Computed values

We ran GGA-PBEsol on the band of the antisymmetric C-H stretch of CH3 bonded to C (one mode per cell) at the reacting site after the step Hf-O-H* + ZnEt2 → Hf-O-ZnEt* + C2H6 (earlier: HfCl4 binds at O-H and loses Cl as HCl, then H2O replaces the grafted group's Cl with OH, releasing HCl (three times)) on α-cristobalite SiO2(101) with 4.9 single silanols per nm² (1.6 nm² cell) (remark: such values missed their lab check in r2SCAN+rVV10; another conformer than in r2SCAN+rVV10; the product may have lower forms) and found that its harmonic wavenumber is 3028 cm-1. We ran rev-vdW-DF2 on the band of the wag of NH2 bonded to Hf (mixed with the bend of NH bonded to Hf and Si; one mode per cell) at the reacting site after the step N-H* + N-Hf(NH2)3* → (N)2Hf(NH2)2* + NH3 (earlier: HfCl4 binds at N-H and loses Cl as HCl, then NH3 replaces the grafted group's Cl with NH2, releasing HCl (three times)) on (0001) face of beta-Si₃N₄ carrying 6.0 NH₂ sites and 6.0 NH sites per nm² (1.5 nm² supercell) (remark: such values missed their lab check in r2SCAN+rVV10; the product may have lower forms; less sure, as it couples to atoms that were held) and found that its harmonic wavenumber is 432 cm-1. When a loss peak (mostly the Ge-H stretch of GeH bonded to three Si) in the infrared difference spectrum (after less before, reacting groups only, field normal to the surface, 20 cm-1 line width) of the step Br* + H* → HBr(g) (at neighbouring atoms of two dimers in one row (Ge-Br and Ge-H)) on Si(001)-(2×1) slab with the remaining surface sites passivated by hydrogen (2.4 nm² supercell) is calculated with r2SCAN+rVV10 (remark: the product may have lower forms), the harmonic wavenumber is 2089 cm-1. We ran r2SCAN+rVV10 on the band of the twist of SiH2 bonded to two O (mixed with the bend of OH bonded to two Zn; one mode per cell) at the reacting site after the step O-H* + O-SiH2(NHtBu)* → (O)2SiH2* + tBuNH2 (earlier: SiH2(NHtBu)2 binds at O-H and loses NHtBu as tBuNH2) on amorphous InGaZnO4 with 6.9 OH per nm² (1.2 nm² cell) (remark: such values missed their lab check in r2SCAN+rVV10; one small patch, and a learned potential made the glass; the product may have lower forms) and found that its harmonic wavenumber is 743 cm-1 and its harmonic wavenumber with D in place of H is 547 cm-1.